Simulation summary

We ran rev-vdW-DF2//r2SCAN+rVV10 on the reaction F(g) → F(surface) on F-covered W(100) at a coverage of 30.0 F atoms/nm², starting from the clean surface (surface unit cell of 0.80 nm²) (remark: r2SCAN+rVV10 missed its lab check; a rebuilt layer, which a real surface needn't reach; r2SCAN+rVV10's magnetism here may be an artefact) and found that its integral reaction energy at this coverage, averaged from zero coverage is -4.77 eV. When the reaction 1/2 S2(g) → S(surface) on initially bare ZrN(100), after adsorbing 4.8 S per nm² (0.84 nm² cell) is calculated with rev-vdW-DF2//r2SCAN+rVV10 (remark: not checked against measurements; a rebuilt layer, which a real surface needn't reach), the integral reaction energy at this coverage, averaged from zero coverage is -2.10 eV and the average reaction energy from 2.4 per nm² to this coverage is -2.03 eV. We ran r2SCAN+rVV10 on the reaction 1/2 H2(g) → H(surface) on monolayer H-terminated Ge(111) (one H per top Ge atom) after uptake of a further 3.2 H atoms per nm² (surface unit cell of 1.25 nm²) (remark: this method missed its lab check on metals; a rebuilt layer, which a real surface needn't reach) and found that its integral reaction energy at this coverage, averaged from zero coverage is 0.26 eV and its average reaction energy from 1.6 per nm² to this coverage is 0.14 eV. When the reaction O(surface) + Cl2(g) → 2 Cl(surface) + 1/2 O2(g) on initially bare anatase TiO2(001), after replacing 7.0 O per nm² by 2 Cl each (1.28 nm² cell) is calculated with RPBE//r2SCAN+rVV10 (remark: not checked against measurements; a rebuilt layer, which a real surface needn't reach; the starting surface has a lower form), the integral reaction energy at this coverage, averaged from zero coverage is -0.02 eV. When the reaction 1/2 H2(g) → H(surface) on monolayer H-terminated Si(111) (one H per top Si atom) after uptake of a further 6.9 H atoms per nm² (surface unit cell of 1.15 nm²) is calculated with rev-vdW-DF2//r2SCAN+rVV10 (remark: r2SCAN+rVV10 missed its lab check on metals; a rebuilt layer, which a real surface needn't reach), the average reaction energy from 5.2 per nm² to this coverage is 0.21 eV. We ran HSE06//r2SCAN+rVV10 on the reaction N(surface) + 3 HF(g) → 3 F(surface) + NH3(g) on rearranged form of amorphous Si3N4 with F and NH, after replacing 1.7 N per nm² by 3 F each (1.16 nm² cell) (remark: not checked against measurements; a rebuilt layer, which a real surface needn't reach; its edge-sharing tetrahedra may be unusually reactive; one patch of a glass that a learned potential made) and found that its integral reaction energy at this coverage, averaged from zero coverage is -4.43 eV and its average reaction energy from 0.9 per nm² to this coverage is -4.62 eV. We ran rev-vdW-DF2//r2SCAN+rVV10 on the reaction H2O(g) → O(surface) + H2(g) on O-covered Au(111) at a coverage of 13.7 O atoms/nm², starting from the clean surface (surface unit cell of 0.87 nm²) (remark: r2SCAN+rVV10 missed its lab check; a rebuilt layer, which a real surface needn't reach) and found that its integral reaction energy at this coverage, averaged from zero coverage is 2.30 eV. When the reaction O(surface) + H2S(g) → S(surface) + H2O(g) on initially clean amorphous Al2O3 with 9.9 O atoms per nm² replaced by S (surface unit cell of 1.11 nm²) is calculated with r2SCAN+rVV10 (remark: not checked against measurements; a rebuilt layer, which a real surface needn't reach; one patch of a glass that a learned potential made; the slab may be too thin), the integral reaction energy at this coverage, averaged from zero coverage is 0.73 eV and the average reaction energy from 7.2 per nm² to this coverage is 0.93 eV. We ran RPBE//r2SCAN+rVV10 on the reaction S(g) → S(surface) on initially bare Mo(211), after adsorbing 4.1 S per nm² (0.97 nm² cell) (remark: r2SCAN+rVV10 missed its lab check; r2SCAN+rVV10's magnetism here may be an artefact) and found that its integral reaction energy at this coverage, averaged from zero coverage is -5.44 eV. We ran r2SCAN+rVV10 on the reaction Cl(g) → Cl(surface) on Cl/GaN(10-10) with 12.2 Cl atoms nm⁻² adsorbed on the originally clean surface (surface unit cell of 0.99 nm²) (remark: not checked against measurements; a rebuilt layer, which a real surface needn't reach) and found that its integral reaction energy at this coverage, averaged from zero coverage is -2.80 eV. When the reaction N(surface) + 2 H2O(g) → 2 O(surface) + NH3(g) + 1/2 H2(g) on initially bare c-TaN(100), with 10.4 N per nm² each exchanged for 2 O (surface unit cell of 0.77 nm²) is calculated with rev-vdW-DF2//r2SCAN+rVV10 (remark: not checked against measurements; a rebuilt layer, which a real surface needn't reach; r2SCAN+rVV10's magnetism here may be an artefact; the slab may be too thin; the starting surface has a lower form), the integral reaction energy at this coverage, averaged from zero coverage is -2.37 eV and the average reaction energy from 7.8 per nm² to this coverage is -1.92 eV. When the reaction O(surface) + F2(g) → 2 F(surface) + 1/2 O2(g) on initially bare m-WO3(001) at an oxygen replacement density of 1.8 nm⁻², with 2 F taking the place of each O (surface unit cell of 1.08 nm²) is calculated with HSE06//r2SCAN+rVV10 (remark: not checked against measurements), the integral reaction energy at this coverage, averaged from zero coverage is -3.67 eV. When the reaction OH(surface) + HBr(g) → Br(surface) + H2O(g) on rearranged form of hydroxylated tetragonal SrTiO3(001), SrO-ended, with OH that bridge two Sr and lattice OH, after replacing 0.8 OH per nm² by Br (1.21 nm² cell) is calculated with rev-vdW-DF2//r2SCAN+rVV10 (remark: not checked against measurements), the integral reaction energy at this coverage, averaged from zero coverage is -1.14 eV. We ran rev-vdW-DF2//r2SCAN+rVV10 on the reaction 1/2 O2(g) → O(surface) on O-covered Pd(111) at a coverage of 3.8 O atoms/nm², starting from the clean surface (surface unit cell of 0.79 nm²) (remark: r2SCAN+rVV10 missed its lab check; its electronic state is in doubt; r2SCAN+rVV10's magnetism here may be an artefact) and found that its integral reaction energy at this coverage, averaged from zero coverage is -1.40 eV and its average reaction energy from 1.3 per nm² to this coverage is -1.41 eV. When the reaction 1/2 O2(g) → O(surface) on CoSi2(111) with Si–Co–Si trilayer termination and 12.8 O atoms nm⁻² adsorbed on the initially clean surface (surface unit cell of 1.10 nm²) is calculated with RPBE//r2SCAN+rVV10 (remark: not checked against measurements; a rebuilt layer, which a real surface needn't reach), the integral reaction energy at this coverage, averaged from zero coverage is -3.52 eV and the average reaction energy from 8.2 per nm² to this coverage is -4.06 eV. We ran r2SCAN+rVV10 on the reaction H2S(g) → S(surface) + H2(g) on S-covered Ru(10-10) at a coverage of 2.2 S atoms/nm², starting from the clean surface (surface unit cell of 0.92 nm²) (remark: this method missed its lab check; r2SCAN+rVV10's magnetism here may be an artefact) and found that its integral reaction energy at this coverage, averaged from zero coverage is -2.93 eV. We ran r2SCAN+rVV10 on the reaction H(g) → H(surface) on H-covered 4H-SiC(11-20) (bare starting surface, 7.5 H nm⁻²) (surface unit cell of 1.07 nm²) (remark: this method missed its lab check on metals) and found that its integral reaction energy at this coverage, averaged from zero coverage is -3.62 eV. We ran RPBE//r2SCAN+rVV10 on the reaction H(g) → H(surface) on H/GaAs(110) with 5.9 H atoms nm⁻² adsorbed on the originally clean surface (surface unit cell of 1.35 nm²) (remark: r2SCAN+rVV10 missed its lab check on metals) and found that its integral reaction energy at this coverage, averaged from zero coverage is -2.25 eV. We ran rev-vdW-DF2//r2SCAN+rVV10 on the reaction OH(surface) + 1/2 F2(g) → F(surface) + 1/2 O2(g) + 1/2 H2(g) on hydroxylated MgO(111) surface (13.1 bridging OH per nm²) after substitution of 3.3 OH per nm² with F (surface unit cell of 0.92 nm²) (remark: not checked against measurements) and found that its integral reaction energy at this coverage, averaged from zero coverage is -1.17 eV. When the reaction S(g) → S(surface) on initially bare Al(100), after adsorbing 12.6 S per nm² (1.27 nm² cell) is calculated with rev-vdW-DF2//r2SCAN+rVV10 (remark: r2SCAN+rVV10 missed its lab check; a rebuilt layer, which a real surface needn't reach), the integral reaction energy at this coverage, averaged from zero coverage is -5.04 eV. We ran rev-vdW-DF2//r2SCAN+rVV10 on the reaction 1/2 S2(g) → S(surface) on initially bare NiSi(010), in the setting Pnma, whose b is the shortest axis, after adsorbing 3.5 S per nm² (1.13 nm² cell) (remark: not checked against measurements; a rebuilt layer, which a real surface needn't reach; the starting surface has a lower form) and found that its integral reaction energy at this coverage, averaged from zero coverage is -2.64 eV and its average reaction energy from 0.9 per nm² to this coverage is -2.63 eV. We ran r2SCAN+rVV10 on the reaction 1/2 O2(g) → O(surface) on O-covered Ag(111) at a coverage of 6.9 O atoms/nm², starting from the clean surface (surface unit cell of 0.86 nm²) (remark: this method missed its lab check; a rebuilt layer, which a real surface needn't reach) and found that its integral reaction energy at this coverage, averaged from zero coverage is -0.59 eV and its average reaction energy from 4.6 per nm² to this coverage is -0.60 eV. When the reaction 1/2 O2(g) → O(surface) on initially bare InP(110), after adsorbing 8.2 O per nm² (1.47 nm² cell) is calculated with HSE06//r2SCAN+rVV10 (remark: r2SCAN+rVV10 missed its lab check on metals; a rebuilt layer, which a real surface needn't reach), the integral reaction energy at this coverage, averaged from zero coverage is -2.95 eV and the average reaction energy from 4.1 per nm² to this coverage is -3.00 eV. When the reaction HF(g) → F(surface) + 1/2 H2(g) on F/HfN(100) with 29.4 F atoms nm⁻² adsorbed on the originally clean surface (surface unit cell of 0.81 nm²) is calculated with rev-vdW-DF2//r2SCAN+rVV10 (remark: not checked against measurements; a rebuilt layer, which a real surface needn't reach; the slab may be too thin), the integral reaction energy at this coverage, averaged from zero coverage is -1.42 eV.